First-principles data

* Ba2Au3Si (Pmm2): PET-OMAD-S (machine-learned potential) volume 27 Å³ per atom
* monoclinic MgZnPb<sub>2</sub>Br<sub>8</sub> (No. 12): HSE06+D3(BJ) volume 29 Å³ per atom
* TaCr7 (I4/mmm): AM05 volume 12 Å³ per atom
* tetragonal BaInAl (No. 139): HSE06 volume 32 Å³ per atom